Simulation summary

ZrPd4As2 in P42/mnm | r2SCAN | worst-axis ρ_0λ 16.8 ×10⁻¹⁶ Ω m²
ordered CdTe0.5Se0.5 in P3m1, No. 156 | r2SCAN+rVV10 | average Bader volume per Cd atom 23.3 Å³ | average Bader volume per Te atom 42.8 Å³ | average Bader volume per Se atom 36.3 Å³
Ca2MnGe2 in C2/m, No. 12 | r2SCAN (remark: metallic, and in good metals electrons carry most of the heat) | Pugh's ductility index (B/G) 1.26 | longitudinal speed of sound 5.22 km/s | shear wave velocity 3.24 km/s | Debye sound velocity v_D 3.58 km/s | characteristic Debye temperature Θ 377 K | κ_ph,min 0.82 W/mK
ScNiIn in Pmma, No. 51 | r2SCAN | formation energy per atom -0.53 eV per atom
CsFeBr4 in Pnma, No. 62 | r2SCAN+U+rVV10 | average QTAIM charge of Cs 0.88 e | average QTAIM charge of Fe 1.42 e | average QTAIM charge of Br -0.57 e
C22H32N12O10Zn in P-1 | r2SCAN+rVV10 | V_zz at the Zn nucleus 2.02 ×10²¹ V/m² | EFG asymmetry parameter η at the Zn site 0.55 | magnitude of e²qQ/h at the Zn site 5.97 MHz | max. NQR freq. (Zn) 1.70 MHz
Cs2SrH2Cl2 in I4/mmm, No. 139 | r2SCAN+rVV10 | formation energy relative to the convex hull 74 meV per atom | cohesive energy per atom 3.10 eV per atom | crystal density 3.37 g cm⁻³
TiCoRhIr in Pmmm | r2SCAN | Co spin moment magnitude (with SOC) 1.66 Bohr magnetons | Ir spin moment magnitude (with SOC) 0.17 Bohr magnetons
Hf2NbCo2 in Immm, No. 71 | r2SCAN (remark: metallic, and in good metals electrons carry most of the heat) | Pugh's ductility index (B/G) 3.48 | longitudinal speed of sound 4.53 km/s | shear wave velocity 2.07 km/s | Debye sound velocity v_D 2.33 km/s | characteristic Debye temperature Θ 273 K | κ_ph,min 0.75 W/mK
Hf3Fe8Zn in R3m, No. 160 | r2SCAN | DOS at the Fermi level 0.76 per eV per atom
ErPdAl in P-62m, No. 189 | r2SCAN | ratio of absorption cross-section to particle volume for a small sphere suspended in water at wavelengths of 400 to 700 nm 19 μm²/μm³ | ratio of absorption cross-section to particle volume for a small sphere suspended in water at wavelengths of 700 to 1350 nm 6.9 μm²/μm³
ordered BaSe0.5S0.5 in R-3m, No. 166 | r2SCAN+rVV10 | average electron effective mass 0.43 m_0
Y3IrAl3SnGe in P-6, No. 174 | r2SCAN | n(Sn 5s) per atom summed over filled states 1.2 | occupied Sn 5s band centre relative to E_F -8.29 eV | n(Sn 5p) per atom summed over filled states 3.0 | occupied Sn 5p band centre relative to E_F -2.97 eV | n(Ge 4s) per atom summed over filled states 1.3 | occupied Ge 4s band centre relative to E_F -9.20 eV
Ba3ZnGe2O8 in P-3m1, No. 164 | r2SCAN | average QTAIM charge of Ba 1.60 e | average QTAIM charge of Zn 1.42 e | average QTAIM charge of Ge 2.37 e | average QTAIM charge of O -1.37 e
PdVF6 in P-1, No. 2 | r2SCAN+U | hole mass 14° off the c-axis 3.4 m_0 | hole mass m_h at 13° off the b-axis 6.4 m_0 | hole effective mass perpendicular to the bc plane 46 m_0
La3NiGa3 in C2/m, No. 12 | r2SCAN | cell volume per atom 24.7 Å^3/atom